Computed values

| crystal | space group | system | functional | result |
|---|---|---|---|---|
| CoPd | Pmmn | (100) surface, 7.9 Å film | PBEsol | average nearest-neighbor distance 2.429 Å; film thickness (nucleus to nucleus) 6.659 Å; shortest interatomic distance d_min 2.353 Å |
| InSn (110) surface | P4/mmm, tetragonal | film thickness 4.7 Å | PBE | average nearest-neighbor distance 3.295 Å; film thickness (nucleus to nucleus) 2.875 Å; shortest interatomic distance d_min 3.014 Å |
| tetragonal zirconium oxide sulfide (100) surface | - | film thickness 3.6 Å | PBE | average nearest-neighbor distance 2.263 Å; film thickness (nucleus to nucleus) 2.922 Å; shortest interatomic distance d_min 2.106 Å |
| VW2Si6 (001) surface | Fmmm, orthorhombic | film thickness 6.8 Å | PBE | average nearest-neighbor distance 2.517 Å; film thickness (nucleus to nucleus) 4.624 Å; shortest interatomic distance d_min 2.495 Å |
| HfIrSi2 (100) surface | Pmn21, orthorhombic | film thickness 8.1 Å | PBE | average nearest-neighbor distance 2.498 Å; film thickness (nucleus to nucleus) 6.456 Å; shortest interatomic distance d_min 2.321 Å |
| Cd2HgSTe2 (010) surface | Imm2, orthorhombic | film thickness 4.5 Å | r2SCAN | average nearest-neighbor distance 2.632 Å; film thickness (nucleus to nucleus) 3.542 Å; shortest interatomic distance d_min 2.475 Å |
| Al3GaP4 | Cm | (010) surface, 9.6 Å film | PBEsol | average nearest-neighbor distance 2.334 Å; film thickness (nucleus to nucleus) 8.070 Å; shortest interatomic distance d_min 2.292 Å |
| ordered GaTeCl0.5I0.5 | P2/m, monoclinic | sheet, layer count 2 | PBE+D3(BJ) | average nearest-neighbor distance 2.483 Å; distance between the outermost atomic planes 13.21 Å; average interlayer spacing 7.295 Å |
| HfSnS4 (110) surface | I41/a, tetragonal | film thickness 8.8 Å | PBE | average nearest-neighbor distance 2.436 Å; film thickness (nucleus to nucleus) 7.510 Å; shortest interatomic distance d_min 2.355 Å |
| Li2AgCd | F-43m | (100) surface, 11.4 Å film | PBEsol | average nearest-neighbor distance 2.736 Å; film thickness (nucleus to nucleus) 9.219 Å; shortest interatomic distance d_min 2.691 Å |
| L12 Fe3Pd (111) surface | - | film thickness 8.6 Å | PBE | average nearest-neighbor distance 2.589 Å; film thickness (nucleus to nucleus) 6.524 Å; shortest interatomic distance d_min 2.564 Å |
| TiRuNiAl (110) surface | P4mm, tetragonal | film thickness 10.7 Å | PBEsol | average nearest-neighbor distance 2.498 Å; film thickness (nucleus to nucleus) 8.757 Å; shortest interatomic distance d_min 2.422 Å |
| Ti3CN2 | C2/c | (010) surface, 9.0 Å film | PBEsol | average nearest-neighbor distance 2.045 Å; film thickness (nucleus to nucleus) 7.567 Å; shortest interatomic distance d_min 1.990 Å |
| h-tungstia (11-20) surface | P6/mmm, hexagonal | film thickness 12.3 Å | PBEsol | average nearest-neighbor distance 1.900 Å; film thickness (nucleus to nucleus) 10.61 Å; shortest interatomic distance d_min 1.850 Å |
| GaSe | C2/m | sheet, 2 layers | r2SCAN+D3(BJ) | average nearest-neighbor distance 2.443 Å; distance between the outermost atomic planes 8.788 Å; average interlayer spacing 5.610 Å |
| TaSiC2 (10-10) surface | P63mc, hexagonal | film thickness 5.5 Å | PBEsol | average nearest-neighbor distance 1.916 Å; film thickness (nucleus to nucleus) 3.924 Å; shortest interatomic distance d_min 1.834 Å |
| indium monoantimonide (InSb) | Pmmn, orthorhombic | (010)-oriented surface, film thickness 9.0 Å | PBE | average nearest-neighbor distance 3.029 Å; film thickness (nucleus to nucleus) 6.039 Å; shortest interatomic distance d_min 2.991 Å |
| CoCu (10-10) surface | P-3m1, trigonal | film thickness 6.5 Å | PBEsol | average nearest-neighbor distance 2.410 Å; film thickness (nucleus to nucleus) 4.874 Å; shortest interatomic distance d_min 2.350 Å |
| Ga2TeSe | P-3m1 | sheet, 3 layers | PBE+D3(BJ) | average nearest-neighbor distance 2.513 Å; distance between the outermost atomic planes 21.16 Å; average interlayer spacing 8.129 Å |
| ordered Sc0.5Ga0.5N (11-20) surface | P3m1, trigonal | film thickness 8.4 Å | PBEsol | average nearest-neighbor distance 1.943 Å; film thickness (nucleus to nucleus) 6.922 Å; shortest interatomic distance d_min 1.856 Å |
| NbVN2 | P3m1 | (11-20) surface, 9.2 Å film | PBEsol | average nearest-neighbor distance 1.885 Å; film thickness (nucleus to nucleus) 7.847 Å; shortest interatomic distance d_min 1.817 Å |
| ordered Mg0.2Zn0.8S (11-20) surface | R3m, rhombohedral | film thickness 7.8 Å | PBE | average nearest-neighbor distance 2.306 Å; film thickness (nucleus to nucleus) 6.368 Å; shortest interatomic distance d_min 2.261 Å |
| ZrMoN2 (11-20) surface | P-6m2, hexagonal | film thickness 4.5 Å | PBE | average nearest-neighbor distance 2.055 Å; film thickness (nucleus to nucleus) 3.048 Å; shortest interatomic distance d_min 2.025 Å |
| W2AlN (10-10) surface | P63/mmc, hexagonal | film thickness 12.3 Å | PBE | average nearest-neighbor distance 2.253 Å; film thickness (nucleus to nucleus) 12.18 Å; shortest interatomic distance d_min 2.060 Å |